Calculated properties

1. WMo2IrO8 (P2/m, #10): PET-MAD-S 1.6 (machine-learned potential) min. optical phonon freq. at Γ (imag. as negative) 100.6 cm⁻¹
2. CuN2 (R-3m, #166), keeping the CuO2 lattice: rev-vdW-DF2 min. optical phonon freq. at Γ (imag. as negative) 391.0 cm⁻¹
3. Ag5Al4 (P-1, #2): SevenNet-0 (machine-learned potential) min. optical phonon freq. at Γ (imag. as negative) 49.93 cm⁻¹
4. AgIrS2 (P-3m1, #164): r²SCAN+D3(BJ) min. optical phonon freq. at Γ (imag. as negative) 18.12 cm⁻¹